{"formula": "CuScSnS3", "sg": "Pnma, #62", "xc": "r2SCAN meta-GGA", "electron density-of-states effective mass [m_e]": 2.8, "effective DOS Nc (T = 300 K) [cm⁻³]": 1.2e+20, "energy of the next conduction band above the lowest one [eV]": 0.00, "mh* [m_e]": 1.8, "mh* (DOS) [m_e]": 2.1, "effective density of states for holes at T = 300 K [cm⁻³]": 7.4e+19}